DFT results

formula  symmetry  method  remark  enthalpy of formation [eV atom⁻¹]
InGaSe2  I222  DFT (PBEsol)  -  -0.4
Pb2SnSe4  Ama2  DFT (PBE)  -  -0.4
Ga4AlP5  I-4  PET-MAD-S 1.6 (machine-learned potential)  -  -0.6
GaVO4  P-421m  DFT (PBE)  -  -2.0
In4Se3S  P-6m2  DFT (LDA)  doubtful: it includes the strain energy of another functional's geometry  -0.5
Na3LiMn2O6  P-31m  PBE+U  -  -2.0
TlCrTaO6  Ima2  PBE+U  -  -2.2
CdBe5Sb4  P-42m  DFT (PBEsol)  -  0.5
Li2BaSi4  Ima2  DFT (PBE)  -  -0.2
BiVN2Br2  Amm2  AM05  doubtful: it includes the strain energy of another functional's geometry  0.7
Sc4GaN5  C2/m  PET-OMAD-S (machine-learned potential)  -  -1.7
Hf3NbO8  P4/mmm  MACE-MPA-0 (machine-learned potential)  -  -3.4
Hf2Nb3N5  I4/mmm  SevenNet-0 (machine-learned potential)  -  -1.3
TaWCrAsP2  Cm  SCAN  doubtful: it includes the strain energy of another functional's geometry  -0.4
Al3PAsSb  P3m1  DFT (PBEsol)  -  -0.3
Mn3SnC  P-4m2  LAK  doubtful: it includes the strain energy of another functional's geometry  0.2
InAlNSb  P3m1  DFT (PBEsol)  -  0.0
AgAlOSe  Pmm2  DFT (LDA)  doubtful: it includes the strain energy of another functional's geometry  -0.8
AlBN2  Cm  PET-MAD-S 1.6 (machine-learned potential)  -  -1.1
Rb5AgSe3  P-62m  DFT (r2SCAN)  doubtful: it includes the strain energy of another functional's geometry  -1.0
HfZrTi2Si8  Cm  DFT (PBEsol)  doubtful: it includes the strain energy of another functional's geometry  -0.7
Pb2ZrTiO6  Pmm2  DFT (PBEsol)  -  -2.4
Pb2SnSe3  P-3m1  DFT (PBE)  -  -0.5
NaLi5Sb2  P3m1  DFT (LDA)  -  -0.6